compound, symmetry, method, result
LaZnAl, "Imma, no. 74", r²SCAN, EFG tensor eigenvalue V_zz for La 5.34 ×10²¹ V/m²; η of the EFG at La 0.96; magnitude of the La quadrupole coupling constant 26.6 MHz; position of the highest-frequency peak in the lanthanum NQR spectrum 5.14 MHz; EFG tensor eigenvalue V_zz for Zn 1.53 ×10²¹ V/m²; η of the EFG at Zn 0.87
Cs2KCrCl6, "Fm-3m, no. 225", r2SCAN+U+rVV10, EFG tensor eigenvalue V_zz for Cs 0.00 ×10²¹ V/m²; EFG tensor eigenvalue V_zz for K 0.00 ×10²¹ V/m²; EFG tensor eigenvalue V_zz for Cr 0.00 ×10²¹ V/m²; EFG tensor eigenvalue V_zz for Cl 11.3 ×10²¹ V/m²; η of the EFG at Cl 0.00; magnitude of the Cl quadrupole coupling constant 22.2 MHz
Fr2LiCeBr6, "Fm-3m, no. 225", r2SCAN+U, EFG tensor eigenvalue V_zz for Fr 0.00 ×10²¹ V/m²; EFG tensor eigenvalue V_zz for Li 0.00 ×10²¹ V/m²; EFG tensor eigenvalue V_zz for Ce 0.00 ×10²¹ V/m²; EFG tensor eigenvalue V_zz for Br 7.78 ×10²¹ V/m²; η of the EFG at Br 0.00; magnitude of the Br quadrupole coupling constant 58.1 MHz
Bi3SbTe6, "P21/m, no. 11", r2SCAN+rVV10, EFG tensor eigenvalue V_zz for Sb -12.7 ×10²¹ V/m²; η of the EFG at Sb 0.15; magnitude of the Sb quadrupole coupling constant 167 MHz; position of the highest-frequency peak in the antimony NQR spectrum 49.9 MHz